1. otherwise hydrogen-saturated 2×1 silicon (001) surface, band of the twist of SiH2 bonded to C and Ge (mixed with the rock of CH3 bonded to Si; one mode per cell) at the reacting site after the step SiH3CH3(g) → SiH2CH3* + H* (at the two atoms of one dimer (bare Ge and bare Ge)), cell covering 2.4 square nanometres: rev-vdW-DF2 (remark: the product may have lower forms) ω<sub>harm</sub> 586 cm⁻¹
2. α-quartz SiO<sub>2</sub> in #154, B–C defect pair (B<sub>Si</sub>–C<sub>O</sub>), charge 0, C1 symmetry, local vibrational mode: the 2nd highest of 3, shared by the defect's C and B: HSE06 at r2SCAN's lattice (remark: its lab check passed, but had no case like this) harmonic vibrational wavenumber 1375 cm⁻¹